DFT results

r2SCAN on HSE06 geometries predicts that a substitutional Ag atom in Si (elemental silicon) (charge 0, spin 1/2, about Cs symmetry, nucleus: Ag with 4 Si at 2.45 to 2.48 Å, part of the defect, 2.47 Å from the atom with the most spin) (remark: transition-metal guests' couplings missed their lab check; not the lowest state that a search found; not HSE06's ground state; may be spin-contaminated; sensitive to the k-mesh; rough, as it's sensitive to the k-mesh) has an axial ¹⁰⁷Ag hyperfine coupling b (A∥ = a + 2b) of 31.7 MHz.